Q: What does HSE12s give for HfMoC2 (space group R3m)?
A: The density of states within about 0.2 eV of the Fermi level is 0.056 states/eV per atom.